Simulation summary

| Compound | Symmetry | Theory | Result |
|---|---|---|---|
| rhombohedral Ni3PoO6 | #146 | r2SCAN+U | magnetic moment 0.20 μ_B/atom |
| monoclinic Sr2OIBr | #12 | r2SCAN+rVV10 | per-atom electron population of the occupied O(2p) states 5.4; centroid of the occupied O 2p PDOS (E_VBM = 0) -0.38 eV; per-atom electron population of the occupied I(5p) states 5.7; centroid of the occupied I 5p PDOS (E_VBM = 0) -1.62 eV; per-atom electron population of the occupied Br(4p) states 5.7; centroid of the occupied Br 4p PDOS (E_VBM = 0) -2.20 eV |